Computed values

formula  symmetry  theory  harmonic mean of the directional hole effective masses [m_0]
ordered Mg₀.₂Hg₀.₈S  #119  DFT (r2SCAN)  0.171